Relaxed structures from a DFT study of Cd on Zn's site in MgZn3Se4 (P-43m)

They can include metastable forms and reference structures, such as a clean host or a free molecule. Learned potentials proposed many of the starting structures, and made any amorphous part.

A periodic cell (CdMg6Se24Zn17), relaxed in r2SCAN:
48
Lattice="-5.7376 -5.7376 5.7376 -5.7376 5.7376 5.7376 -5.7376 0 -11.4751" pbc="T T T"
Se -7.311 1.383 -7.112
Zn -8.583 -2.868 -5.749
Mg -5.741 -0.013 -5.703
Zn -8.649 2.874 -5.708
Se -9.923 -4.352 -4.338
Se -7.217 -1.471 -4.245
Se -10.025 1.474 -4.239
Cd -11.491 -2.858 -2.863
Zn -8.577 0.037 -2.855
Zn -2.879 -0.005 -2.861
Zn -11.484 2.881 -2.859
Zn -5.747 -2.859 -2.841
Se -7.217 -4.263 -1.457
Se -12.942 1.469 -1.481
Se -7.19 1.504 -1.458
Se -10.015 4.28 -1.458
Se -4.284 -1.451 -1.448
Se -9.925 -1.372 -1.371
Zn -8.581 -2.865 0.039
Mg -11.48 0.048 0.039
Mg -5.752 0.018 0.014
Mg -0.02 -0.007 -0.013
Zn -8.61 2.883 0.007
Se -10.003 -4.267 1.475
Se -12.933 -1.48 1.459
Se -1.479 -1.456 1.481
Se -7.201 -1.447 1.498
Se -10.007 1.505 1.495
Se -4.275 1.471 1.478
Se -7.209 4.287 1.469
Zn -11.468 -2.865 2.86
Zn -5.762 -2.866 2.892
Zn -14.316 -0.034 2.879
Zn -8.615 0.019 2.88
Zn -2.917 -0.035 2.882
Zn -5.744 2.879 2.859
Se -7.231 -4.266 4.279
Se -4.3 -1.482 4.3
Se -10.035 -1.444 4.259
Se -7.219 1.503 4.263
Se -4.28 4.271 4.267
Zn -8.657 -2.866 5.713
Mg -11.48 0.022 5.748
Mg -5.745 0.047 5.722
Zn -8.617 2.882 5.75
Se -7.314 -1.369 7.115
Se -10.032 1.5 7.219
Zn -8.646 0.029 8.611

A periodic cell (CdMg6Se24Zn17, charge +2), relaxed in r2SCAN:
48
Lattice="-5.7376 -5.7376 5.7376 -5.7376 5.7376 5.7376 -5.7376 0 -11.4751" pbc="T T T"
Se -9.982 4.247 -7.194
Se -7.455 1.268 -6.984
Zn -8.635 -2.621 -5.859
Mg -11.342 0.001 -5.867
Mg -5.796 -0.074 -5.619
Zn -8.728 2.837 -5.59
Se -10.578 -3.681 -4.603
Se -12.401 -2.049 -4.625
Se -12.902 4.285 -4.301
Se -7.268 -1.53 -4.178
Se -10.102 1.422 -4.177
Zn -2.948 -0.114 -2.994
Zn -8.562 0.052 -2.855
Zn -11.528 2.886 -2.863
Zn -14.656 0.341 -2.532
Cd -11.492 -2.867 -2.156
Se -4.27 -1.474 -1.46
Se -7.173 1.504 -1.482
Se -7.212 -4.272 -1.416
Se -12.964 1.53 -1.368
Se -10.082 4.221 -1.396
Se -9.831 -1.254 -1.207
Mg -0.116 -0.012 -0.136
Mg -5.71 0.034 -0.017
Zn -8.611 2.79 0.015
Zn -8.548 -2.872 0.125
Mg -11.496 0.089 0.146
Se -10.038 -4.275 1.441
Se -4.225 1.552 1.386
Se -7.204 4.223 1.41
Se -12.965 -1.492 1.489
Se -7.15 -1.427 1.473
Se -9.987 1.498 1.554
Zn -2.87 0.044 2.688
Zn -5.73 -2.891 2.77
Zn -5.741 2.867 2.812
Zn -11.415 -2.869 2.889
Zn -8.548 0.016 2.87
Zn -11.462 2.855 2.919
Zn -14.05 -0.364 3.281
Se -7.221 -4.383 4.008
Se -4.245 -1.413 4.035
Se -9.934 -1.455 4.25
Se -7.151 1.479 4.269
Zn -8.57 -3.042 5.487
Mg -11.432 -0.046 5.747
Zn -8.542 2.905 5.687
Se -9.941 1.465 7.134

A periodic cell (CdMg6Se24Zn17, charge -2), relaxed in r2SCAN:
48
Lattice="-5.7376 -5.7376 5.7376 -5.7376 5.7376 5.7376 -5.7376 0 -11.4751" pbc="T T T"
Se -7.397 1.281 -7.048
Mg -11.448 -5.654 -5.701
Mg -5.746 -0.044 -5.723
Zn -8.766 2.8 -5.667
Zn -8.699 -2.754 -5.625
Se -10.085 -4.16 -4.162
Se -7.193 -1.428 -4.185
Se -10.133 1.414 -4.164
Zn -2.869 -0.03 -2.92
Zn -8.542 0.083 -2.825
Zn -11.556 2.946 -2.825
Cd -11.751 -2.467 -2.5
Zn -13.57 -0.683 -2.164
Se -4.279 -1.461 -1.504
Se -7.141 1.558 -1.474
Se -9.992 4.311 -1.49
Se -13.016 1.717 -1.367
Se -9.638 -1.352 -1.251
Mg -11.633 -0.126 -0.249
Mg -5.743 0.005 -0.027
Zn -8.64 2.864 -0.024
Zn -8.411 -2.91 0.08
Se -9.994 -4.256 1.429
Se -1.494 -1.42 1.426
Se -10.09 1.434 1.355
Se -4.274 1.485 1.415
Se -7.207 4.282 1.395
Se -13.048 -1.47 1.453
Se -7.123 -1.435 1.535
Zn -5.665 -2.914 2.834
Zn -11.504 -2.806 2.767
Zn -14.367 0.071 2.837
Zn -8.635 0.062 2.788
Zn -11.451 2.831 2.843
Zn -5.741 2.9 2.816
Zn -2.942 -0.053 2.855
Se -10.056 -1.43 4.128
Se -7.203 -4.322 4.187
Se -7.264 1.553 4.186
Se -4.354 -1.436 4.29
Se -12.873 1.425 4.271
Se -4.358 4.234 4.323
Zn -8.666 -2.905 5.528
Mg -5.842 0.063 5.676
Mg -11.359 0.033 5.768
Zn -8.683 2.851 5.767
Se -7.436 -1.39 6.842
Se -9.941 1.451 7.259

A periodic cell (CdMg6Se24Zn17, charge -1, atomic moments summing to 0.5 μB), relaxed in r2SCAN:
48
Lattice="-5.7376 -5.7376 5.7376 -5.7376 5.7376 5.7376 -5.7376 0 -11.4751" pbc="T T T"
Se -7.362 1.343 -7.081
Mg -11.473 -5.689 -5.737
Zn -8.668 -2.8 -5.681
Mg -5.748 -0.025 -5.718
Zn -8.726 2.828 -5.678
Se -10.02 -4.244 -4.243
Se -7.21 -1.446 -4.214
Se -10.085 1.439 -4.188
Zn -2.872 -0.018 -2.893
Zn -11.508 2.946 -2.854
Zn -8.559 0.057 -2.832
Cd -11.668 -2.634 -2.718
Zn -13.754 -0.533 -2.356
Se -7.181 -4.274 -1.451
Se -4.282 -1.452 -1.478
Se -7.173 1.536 -1.465
Se -9.992 4.314 -1.479
Se -12.953 1.632 -1.407
Se -9.818 -1.356 -1.317
Mg -11.548 0.005 -0.064
Mg -5.75 0.01 -0.009
Zn -8.634 2.88 -0.007
Zn -8.524 -2.878 0.057
Se -12.998 -1.47 1.441
Se -1.485 -1.43 1.443
Se -10.044 1.476 1.44
Se -4.281 1.48 1.447
Se -7.212 4.294 1.419
Se -10.01 -4.263 1.454
Se -7.171 -1.447 1.507
Zn -5.693 -2.917 2.813
Zn -11.495 -2.83 2.804
Zn -8.622 0.028 2.842
Zn -5.772 2.884 2.824
Zn -14.329 0.038 2.851
Zn -2.922 -0.047 2.863
Zn -11.474 2.863 2.879
Se -7.22 -4.287 4.216
Se -10.067 -1.431 4.189
Se -7.259 1.534 4.223
Se -4.328 -1.461 4.271
Se -4.345 4.219 4.306
Zn -8.7 -2.909 5.588
Mg -5.768 0.082 5.664
Mg -11.4 0.064 5.781
Zn -8.682 2.855 5.783
Se -7.362 -1.389 6.898
Se -9.928 1.432 7.282

A periodic cell (CdMg12Se48Zn35), relaxed in r2SCAN:
96
Lattice="5.7376 11.4751 5.7376 5.7376 5.7376 -11.4751 -5.7376 11.4751 -5.7376" pbc="T T T"
Se 1.469 15.751 -12.952
Se 4.267 18.68 -12.942
Mg 0 11.477 -11.477
Zn 2.858 14.344 -11.482
Mg -0.001 17.187 -11.452
Zn 2.908 20.083 -11.439
Se 4.17 10.092 -10.097
Se 1.45 12.965 -10.013
Se -1.48 15.734 -9.99
Se 4.266 15.736 -10.011
Se 1.472 18.682 -10.013
Se 4.289 21.492 -9.985
Cd 5.737 8.612 -8.605
Zn 2.828 11.495 -8.61
Zn -0.002 14.346 -8.608
Zn 5.73 14.332 -8.608
Zn 2.868 17.203 -8.615
Zn 5.732 20.069 -8.607
Zn 2.868 22.953 -8.607
Zn 5.731 25.821 -8.608
Se 1.469 10.001 -7.21
Se -1.444 12.929 -7.228
Se 4.261 12.931 -7.21
Se 1.471 15.739 -7.211
Se 7.205 15.738 -7.214
Se 4.267 18.67 -7.21
Se 10.006 18.684 -7.198
Se 1.471 21.479 -7.212
Se 7.185 21.483 -7.229
Se 4.265 24.423 -7.202
Se 4.171 7.118 -7.116
Se 7.311 10.098 -7.114
Zn -2.833 14.331 -5.771
Zn 8.568 20.079 -5.768
Zn 2.863 2.867 -5.732
Mg -0.004 5.736 -5.73
Zn 2.829 8.603 -5.711
Mg 0.004 11.471 -5.739
Mg 5.737 11.496 -5.713
Zn 2.865 14.337 -5.74
Zn 8.602 14.344 -5.736
Mg 0.002 17.208 -5.743
Mg 5.737 17.205 -5.736
Zn 2.873 20.077 -5.745
Se -4.171 12.854 -4.358
Se -1.446 9.985 -4.28
Se 4.263 10 -4.275
Se 1.467 12.941 -4.269
Se 7.202 12.962 -4.252
Se -1.474 15.742 -4.273
Se 4.262 15.737 -4.269
Se 9.998 15.751 -4.267
Se 1.474 18.675 -4.281
Se 7.208 18.677 -4.27
Se 4.272 21.477 -4.274
Se 1.452 7.197 -4.245
Zn 2.857 5.725 -2.862
Zn 0 8.603 -2.867
Zn 5.737 8.601 -2.875
Zn -2.831 11.439 -2.874
Zn 2.861 11.463 -2.872
Zn -0.005 14.341 -2.874
Zn 5.717 14.337 -2.857
Zn -2.824 17.245 -2.864
Zn 2.864 17.206 -2.87
Zn 8.569 17.18 -2.863
Zn 0.014 20.082 -2.887
Zn 5.738 20.076 -2.872
Zn 2.872 22.942 -2.876
Se 1.466 4.256 -1.459
Se -1.477 7.221 -1.479
Se 4.267 7.2 -1.474
Se 1.467 10 -1.469
Se 4.255 12.93 -1.466
Se 1.464 15.741 -1.472
Se 7.18 15.723 -1.459
Se -1.44 18.711 -1.464
Se 4.272 18.674 -1.473
Se 1.479 21.468 -1.487
Mg 0 5.759 -0.024
Zn 2.868 8.599 -0.006
Mg 0.002 11.471 0.001
Mg 5.739 11.472 -0.001
Zn 2.863 14.341 -0.004
Mg 0.006 17.217 0.002
Zn 2.874 20.076 -0.008
Mg 0.003 22.924 -0.023
Se 1.473 7.199 1.471
Se 4.266 10.002 1.464
Se 1.469 12.94 1.47
Se 7.205 12.939 1.47
Se 4.261 15.74 1.471
Se 1.471 18.689 1.469
Zn 2.874 11.473 2.87
Zn 5.735 14.339 2.866
Zn 2.865 17.211 2.867

A periodic cell (CdMg6Se24Zn17), relaxed in HSE06:
48
Lattice="-5.7376 -5.7376 5.7376 -5.7376 5.7376 5.7376 -5.7376 0 -11.4751" pbc="T T T"
Se -7.216 -1.455 -9.995
Se -10.036 -1.478 -7.174
Se -7.298 1.389 -7.116
Zn -8.584 -2.865 -5.746
Mg -5.742 -0.016 -5.706
Zn -8.647 2.875 -5.71
Se -9.935 -4.351 -4.34
Se -7.213 -1.469 -4.245
Se -10.031 1.47 -4.244
Cd -11.485 -2.858 -2.86
Zn -8.583 0.035 -2.854
Zn -2.878 -0.001 -2.86
Zn -11.484 2.882 -2.858
Zn -5.747 -2.858 -2.84
Se -7.213 -4.267 -1.453
Se -12.936 1.47 -1.472
Se -7.188 1.498 -1.455
Se -10.015 4.283 -1.458
Se -9.932 -1.375 -1.371
Se -4.284 -1.449 -1.449
Zn -8.583 -2.861 0.036
Mg -11.481 0.039 0.033
Mg -5.751 0.012 0.014
Zn -8.611 2.885 0.006
Se -10.008 -4.27 1.469
Se -12.933 -1.475 1.456
Se -7.201 -1.446 1.498
Se -10.014 1.5 1.487
Se -4.28 1.472 1.472
Se -7.21 4.289 1.469
Zn -11.47 -2.862 2.858
Zn -5.764 -2.862 2.896
Zn -14.318 -0.027 2.878
Zn -8.614 0.021 2.879
Zn -2.914 -0.028 2.881
Zn -5.745 2.881 2.859
Se -7.225 -4.27 4.287
Se -10.034 -1.444 4.257
Se -7.215 1.501 4.269
Se -4.28 4.271 4.265
Zn -8.651 -2.86 5.716
Mg -11.481 0.014 5.745
Mg -5.749 0.038 5.727
Zn -8.618 2.885 5.75
Mg -5.755 5.722 5.725
Se -7.3 -1.379 7.13
Se -10.043 1.502 7.211
Zn -8.647 0.035 8.61

A periodic cell (CdMg6Se24Zn17, charge +2), relaxed in HSE06 with forces of up to 0.22 eV/Å left:
48
Lattice="-5.7376 -5.7376 5.7376 -5.7376 5.7376 5.7376 -5.7376 0 -11.4751" pbc="T T T"
Se -9.99 4.248 -7.188
Se -7.448 1.271 -6.98
Zn -8.635 -2.626 -5.848
Mg -5.8 -0.075 -5.614
Zn -8.727 2.841 -5.588
Se -10.603 -3.673 -4.611
Se -12.374 -2.066 -4.637
Se -12.896 4.29 -4.304
Se -7.264 -1.527 -4.175
Se -10.107 1.413 -4.191
Zn -2.94 -0.112 -2.991
Zn -8.565 0.057 -2.854
Zn -11.53 2.874 -2.866
Zn -14.652 0.342 -2.53
Cd -11.498 -2.864 -2.161
Se -4.277 -1.473 -1.456
Se -7.17 1.503 -1.477
Se -7.21 -4.272 -1.404
Se -12.956 1.526 -1.353
Se -10.096 4.227 -1.394
Se -9.843 -1.253 -1.204
Mg -0.115 -0.011 -0.136
Mg -5.708 0.038 -0.02
Zn -8.611 2.799 0.012
Zn -8.553 -2.871 0.127
Mg -11.494 0.092 0.152
Se -10.044 -4.285 1.438
Se -4.231 1.554 1.38
Se -7.198 4.231 1.403
Se -12.955 -1.487 1.481
Se -7.144 -1.418 1.46
Se -9.981 1.49 1.549
Zn -2.873 0.046 2.691
Zn -5.728 -2.884 2.763
Zn -5.741 2.871 2.812
Zn -11.413 -2.871 2.886
Zn -8.547 0.007 2.876
Zn -11.463 2.845 2.92
Zn -14.054 -0.357 3.274
Se -7.206 -4.38 4.017
Se -4.253 -1.413 4.052
Se -9.947 -1.453 4.26
Se -7.14 1.468 4.268
Zn -8.568 -3.039 5.485
Mg -5.608 -0.004 5.609
Mg -11.435 -0.046 5.746
Zn -8.533 2.902 5.681
Se -9.945 1.462 7.122

A periodic cell (CdMg6Se24Zn17, charge -2), relaxed in HSE06:
48
Lattice="-5.7376 -5.7376 5.7376 -5.7376 5.7376 5.7376 -5.7376 0 -11.4751" pbc="T T T"
Se -7.372 1.291 -7.065
Mg -11.443 -5.644 -5.693
Mg -5.745 -0.048 -5.729
Zn -8.754 2.797 -5.678
Zn -8.703 -2.764 -5.62
Se -7.186 -1.432 -4.197
Se -10.134 1.423 -4.161
Se -10.114 -4.139 -4.148
Zn -2.866 -0.028 -2.923
Zn -8.536 0.081 -2.833
Zn -11.559 2.953 -2.826
Cd -11.749 -2.459 -2.489
Zn -13.592 -0.674 -2.17
Se -4.281 -1.449 -1.5
Se -7.14 1.564 -1.471
Se -9.989 4.318 -1.489
Se -13.012 1.706 -1.366
Se -9.639 -1.358 -1.258
Mg -11.631 -0.14 -0.256
Mg -5.747 0.006 -0.026
Zn -8.653 2.861 -0.016
Zn -8.41 -2.915 0.083
Se -10.11 1.418 1.349
Se -10 -4.269 1.421
Se -13.051 -1.464 1.446
Se -1.489 -1.418 1.408
Se -4.277 1.475 1.42
Se -7.2 4.289 1.382
Se -7.123 -1.429 1.538
Zn -5.656 -2.922 2.825
Zn -11.502 -2.805 2.759
Zn -14.379 0.083 2.826
Zn -8.643 0.064 2.791
Zn -11.451 2.833 2.845
Zn -5.744 2.901 2.818
Zn -2.933 -0.06 2.856
Se -10.064 -1.428 4.14
Se -7.193 -4.323 4.192
Se -7.262 1.549 4.195
Se -4.357 -1.442 4.296
Se -12.874 1.415 4.268
Se -4.368 4.24 4.334
Zn -8.666 -2.906 5.538
Mg -5.834 0.067 5.678
Mg -11.354 0.043 5.772
Zn -8.69 2.848 5.77
Se -7.423 -1.385 6.85
Se -9.918 1.423 7.273

A periodic cell (CdMg6Se24Zn17, charge -1, net moment 1 μB), relaxed in HSE06:
48
Lattice="-5.7376 -5.7376 5.7376 -5.7376 5.7376 5.7376 -5.7376 0 -11.4751" pbc="T T T"
Se -7.342 1.352 -7.096
Mg -11.469 -5.677 -5.729
Zn -8.67 -2.803 -5.681
Mg -5.75 -0.026 -5.723
Zn -8.716 2.828 -5.685
Se -10.042 -4.222 -4.23
Se -7.208 -1.444 -4.223
Se -10.086 1.442 -4.19
Zn -5.734 -2.867 -2.857
Zn -2.874 -0.016 -2.894
Zn -11.516 2.946 -2.858
Zn -8.561 0.054 -2.834
Cd -11.669 -2.633 -2.714
Zn -13.759 -0.532 -2.356
Se -7.176 -4.285 -1.457
Se -4.279 -1.448 -1.466
Se -7.172 1.532 -1.46
Se -10.001 4.313 -1.477
Se -12.954 1.622 -1.408
Se -9.833 -1.368 -1.329
Mg -11.552 -0.005 -0.075
Mg -5.752 0.008 -0.01
Zn -8.635 2.883 -0.005
Zn -8.52 -2.88 0.05
Se -10.015 -4.266 1.445
Se -13.001 -1.462 1.441
Se -1.484 -1.43 1.424
Se -10.055 1.469 1.434
Se -4.283 1.471 1.444
Se -7.204 4.303 1.412
Se -7.17 -1.441 1.506
Zn -5.684 -2.92 2.807
Zn -11.498 -2.829 2.806
Zn -14.347 0.044 2.849
Zn -8.624 0.033 2.846
Zn -5.767 2.889 2.822
Zn -2.916 -0.049 2.861
Se -7.207 -4.29 4.216
Se -10.071 -1.427 4.203
Se -7.252 1.537 4.231
Se -4.335 -1.459 4.277
Se -4.349 4.23 4.315
Zn -8.691 -2.912 5.595
Mg -5.765 0.085 5.668
Mg -11.396 0.073 5.787
Zn -8.693 2.84 5.793
Se -7.343 -1.392 6.908
Se -9.92 1.404 7.299

A periodic cell (CdMg6Se24Zn17, charge +2), relaxed in DD-RSH-CAM:
48
Lattice="-5.7376 -5.7376 5.7376 -5.7376 5.7376 5.7376 -5.7376 0 -11.4751" pbc="T T T"
Se -9.998 4.251 -7.178
Se -7.446 1.261 -6.97
Mg -11.339 -0.01 -5.872
Zn -8.63 -2.632 -5.843
Mg -5.802 -0.079 -5.613
Zn -8.733 2.838 -5.587
Se -10.606 -3.688 -4.598
Se -12.37 -2.058 -4.625
Se -12.889 4.294 -4.309
Se -7.258 -1.527 -4.175
Se -10.118 1.403 -4.192
Zn -2.946 -0.111 -2.998
Zn -8.567 0.057 -2.854
Zn -11.535 2.87 -2.862
Zn -14.633 0.321 -2.545
Cd -11.501 -2.865 -2.152
Se -7.168 1.504 -1.476
Se -7.203 -4.275 -1.396
Se -4.278 -1.462 -1.447
Se -10.105 4.236 -1.395
Se -12.951 1.511 -1.347
Se -9.851 -1.245 -1.199
Mg -0.121 -0.01 -0.139
Mg -5.711 0.043 -0.024
Zn -8.616 2.803 0.009
Zn -8.553 -2.867 0.125
Mg -11.491 0.093 0.156
Se -10.052 -4.285 1.428
Se -4.237 1.549 1.375
Se -7.192 4.235 1.399
Se -12.96 -1.477 1.474
Se -7.137 -1.411 1.455
Se -9.988 1.493 1.55
Zn -2.867 0.051 2.689
Zn -5.72 -2.887 2.755
Zn -5.738 2.871 2.816
Zn -11.415 -2.865 2.881
Zn -8.544 0.012 2.873
Zn -11.463 2.849 2.93
Zn -14.069 -0.339 3.261
Se -7.203 -4.384 4.011
Se -4.246 -1.414 4.05
Se -9.949 -1.443 4.261
Se -7.133 1.461 4.277
Zn -8.571 -3.039 5.485
Mg -11.434 -0.045 5.747
Zn -8.531 2.902 5.68
Se -9.937 1.449 7.115

A periodic cell (CdMg6Se24Zn17), relaxed in DD-RSH-CAM with forces of up to 0.13 eV/Å left:
48
Lattice="-5.7376 -5.7376 5.7376 -5.7376 5.7376 5.7376 -5.7376 0 -11.4751" pbc="T T T"
Se -7.209 -1.449 -10.001
Se -10.042 -1.471 -7.167
Se -7.283 1.391 -7.118
Zn -8.587 -2.866 -5.743
Mg -5.743 -0.014 -5.707
Zn -8.645 2.875 -5.712
Se -9.949 -4.35 -4.339
Se -7.207 -1.463 -4.251
Se -10.037 1.464 -4.251
Cd -11.485 -2.859 -2.86
Zn -8.586 0.034 -2.855
Zn -2.878 0.001 -2.86
Zn -11.484 2.882 -2.858
Zn -5.747 -2.858 -2.839
Se -12.93 1.464 -1.465
Se -10.022 4.289 -1.452
Se -7.209 -4.273 -1.447
Se -9.947 -1.376 -1.373
Se -4.29 -1.443 -1.442
Se -7.183 1.491 -1.45
Zn -8.586 -2.86 0.034
Mg -11.481 0.037 0.031
Mg -5.751 0.012 0.014
Zn -8.611 2.884 0.006
Se -10.014 -4.277 1.462
Se -12.928 -1.468 1.45
Se -7.196 -1.441 1.491
Se -10.021 1.494 1.481
Se -4.284 1.465 1.467
Se -7.204 4.295 1.462
Zn -11.47 -2.862 2.858
Zn -5.763 -2.862 2.896
Zn -14.321 -0.023 2.877
Zn -8.614 0.023 2.879
Zn -2.911 -0.024 2.882
Zn -5.745 2.881 2.859
Se -7.218 -4.277 4.294
Se -10.039 -1.438 4.264
Se -7.208 1.495 4.275
Se -4.286 4.276 4.271
Zn -8.649 -2.86 5.718
Mg -11.481 0.015 5.745
Mg -5.75 0.036 5.729
Mg -5.754 5.723 5.727
Zn -8.617 2.884 5.75
Se -7.286 -1.38 7.131
Se -10.048 1.495 7.206
Zn -8.644 0.034 8.611

A periodic cell (CdMg6Se24Zn17, charge -2), relaxed in DD-RSH-CAM with forces of up to 0.11 eV/Å left:
48
Lattice="-5.7376 -5.7376 5.7376 -5.7376 5.7376 5.7376 -5.7376 0 -11.4751" pbc="T T T"
Se -7.355 1.282 -7.068
Mg -11.444 -5.636 -5.688
Mg -5.744 -0.053 -5.73
Zn -8.745 2.801 -5.69
Zn -8.713 -2.763 -5.615
Se -7.18 -1.431 -4.201
Se -10.139 1.423 -4.173
Se -10.138 -4.13 -4.139
Zn -2.866 -0.029 -2.923
Zn -8.536 0.085 -2.838
Zn -11.562 2.954 -2.83
Cd -11.753 -2.456 -2.486
Zn -13.618 -0.651 -2.19
Se -4.285 -1.447 -1.49
Se -7.132 1.559 -1.466
Se -9.994 4.32 -1.486
Se -13.011 1.703 -1.358
Se -9.634 -1.362 -1.258
Mg -11.628 -0.148 -0.262
Mg -5.747 0.005 -0.026
Zn -8.655 2.857 -0.016
Zn -8.404 -2.921 0.088
Se -10.12 1.407 1.341
Se -10.007 -4.278 1.416
Se -13.049 -1.453 1.444
Se -1.483 -1.414 1.398
Se -4.281 1.468 1.415
Se -7.194 4.295 1.373
Se -7.112 -1.425 1.539
Zn -5.648 -2.931 2.828
Zn -11.502 -2.804 2.757
Zn -14.386 0.092 2.826
Zn -8.643 0.067 2.791
Zn -11.45 2.83 2.846
Zn -5.742 2.905 2.813
Zn -2.93 -0.061 2.854
Se -10.068 -1.422 4.148
Se -7.187 -4.329 4.198
Se -7.255 1.549 4.197
Se -4.364 -1.435 4.301
Se -12.867 1.405 4.274
Se -4.384 4.255 4.339
Zn -8.667 -2.908 5.54
Mg -5.835 0.07 5.676
Mg -11.348 0.043 5.776
Zn -8.689 2.839 5.776
Se -7.415 -1.378 6.847
Se -9.904 1.394 7.286

A periodic cell (CdMg6Se24Zn17, charge -1, net moment 1 μB), relaxed in DD-RSH-CAM with forces of up to 0.14 eV/Å left:
48
Lattice="-5.7376 -5.7376 5.7376 -5.7376 5.7376 5.7376 -5.7376 0 -11.4751" pbc="T T T"
Se -7.327 1.346 -7.098
Mg -11.47 -5.671 -5.726
Zn -8.679 -2.803 -5.678
Mg -5.75 -0.028 -5.724
Zn -8.711 2.831 -5.695
Se -10.063 -4.217 -4.223
Se -7.203 -1.443 -4.229
Se -10.091 1.439 -4.2
Zn -5.734 -2.869 -2.855
Zn -2.873 -0.016 -2.893
Zn -11.518 2.947 -2.862
Zn -8.562 0.055 -2.837
Cd -11.674 -2.632 -2.712
Zn -13.774 -0.519 -2.366
Se -4.281 -1.445 -1.456
Se -7.165 1.525 -1.454
Se -10.006 4.316 -1.473
Se -7.169 -4.294 -1.449
Se -12.953 1.619 -1.403
Se -9.839 -1.37 -1.331
Mg -11.552 -0.009 -0.079
Mg -5.752 0.007 -0.009
Zn -8.636 2.881 -0.005
Zn -8.519 -2.882 0.051
Se -10.021 -4.274 1.44
Se -12.997 -1.453 1.436
Se -1.478 -1.424 1.413
Se -10.062 1.461 1.428
Se -4.287 1.464 1.441
Se -7.198 4.31 1.403
Se -7.161 -1.438 1.504
Zn -5.677 -2.927 2.807
Zn -11.498 -2.828 2.805
Zn -8.622 0.035 2.847
Zn -14.351 0.05 2.849
Zn -5.766 2.892 2.819
Zn -2.912 -0.049 2.859
Se -7.2 -4.295 4.222
Se -10.075 -1.42 4.211
Se -7.245 1.536 4.235
Se -4.342 -1.453 4.281
Se -4.362 4.244 4.319
Zn -8.691 -2.912 5.598
Mg -5.766 0.086 5.666
Mg -11.39 0.073 5.792
Zn -8.693 2.832 5.799
Se -7.334 -1.385 6.904
Se -9.909 1.378 7.311
